Calculated properties

crystal & space group & case & functional & remark & result \\
\hline
cubic RuSi (ruthenium monosilicide) & Pm$\bar{3}$m & solute Na atoms, rich limits from the elemental reference phases or the onset of spontaneous vacancy formation, neglecting secondary compound phases & optB86b-vdW on r²SCAN geometries & the same calculation in r2SCAN missed its lab check; may not be converged with the cell's size; this route is in doubt & activation energy for Si-vacancy-mediated diffusion at equilibrium under Ru-rich conditions, referenced to the most stable site 2.50 eV; activation energy for Si-vacancy-mediated diffusion at equilibrium under Si-rich conditions, referenced to the most stable site 3.10 eV \\
cubic NiSi$_{2}$ (nickel disilicide) & Fm$\bar{3}$m & solute Au atoms, rich limits from the elemental reference phases or the onset of spontaneous vacancy formation, neglecting secondary compound phases & PBEsol on r²SCAN geometries & the same calculation in r2SCAN missed its lab check & activation energy for Si-vacancy-mediated diffusion at equilibrium under Ni-rich conditions, referenced to the most stable site 1.61 eV; activation energy for Si-vacancy-mediated diffusion at equilibrium under Si-rich conditions, referenced to the most stable site 2.29 eV \\
tetragonal WSi$_{2}$ (tungsten disilicide) & I4/mmm & solute Ge atoms, rich limits from the elemental reference phases or the onset of spontaneous vacancy formation, neglecting secondary compound phases & RPBE on r²SCAN geometries & the same calculation in r2SCAN missed its lab check; may not be converged with the cell's size; this route is in doubt & activation energy for Si-vacancy-mediated diffusion at equilibrium under W-rich conditions, referenced to the most stable site 1.89 eV; activation energy for Si-vacancy-mediated diffusion at equilibrium under Si-rich conditions, referenced to the most stable site 2.35 eV \\
cubic CoSi$_{2}$ (cobalt disilicide) & Fm$\bar{3}$m & solute Ca atoms, rich limits from the elemental reference phases or the onset of spontaneous vacancy formation, neglecting secondary compound phases & RPBE on r²SCAN geometries & the same calculation in r2SCAN missed its lab check; this route is in doubt & activation energy for Si-vacancy-mediated diffusion at equilibrium under Co-rich conditions, referenced to the most stable site 1.55 eV; activation energy for Si-vacancy-mediated diffusion at equilibrium under Si-rich conditions, referenced to the most stable site 2.17 eV \\
orthorhombic ZrSi$_{2}$ (zirconium disilicide) & Cmcm & solute Mg atoms, rich limits from the elemental reference phases or the onset of spontaneous vacancy formation, neglecting secondary compound phases & optB86b-vdW on r²SCAN geometries & the same calculation in r2SCAN missed its lab check & activation energy for Si-vacancy-mediated diffusion at equilibrium under Zr-rich conditions, referenced to the most stable site 1.16 eV; activation energy for Si-vacancy-mediated diffusion at equilibrium under Si-rich conditions, referenced to the most stable site 2.17 eV \\
orthorhombic TiSi (titanium monosilicide) & Pnma & solute Sn atoms, rich limits from the elemental reference phases or the onset of spontaneous vacancy formation, neglecting secondary compound phases & r2SCAN & this method missed its lab check & activation energy for Si-vacancy-mediated diffusion at equilibrium under Ti-rich conditions, referenced to the most stable site 4.25 eV; activation energy for Si-vacancy-mediated diffusion at equilibrium under Si-rich conditions, referenced to the most stable site 5.86 eV \\
orthorhombic TiSi$_{2}$ (titanium disilicide) & Cmcm & solute Cd atoms, rich limits from the elemental reference phases or the onset of spontaneous vacancy formation, neglecting secondary compound phases & optB86b-vdW on r²SCAN geometries & the same calculation in r2SCAN missed its lab check & activation energy for Si-vacancy-mediated diffusion at equilibrium under Ti-rich conditions, referenced to the most stable site 0.65 eV; activation energy for Si-vacancy-mediated diffusion at equilibrium under Si-rich conditions, referenced to the most stable site 1.49 eV \\